First-principles data

At the HISS level, the (1 0 0) facet of OSrTeZn (Cmc2₁) (thickness t = 6.4 Å) shows a calculated smallest direct gap of 3.493 eV.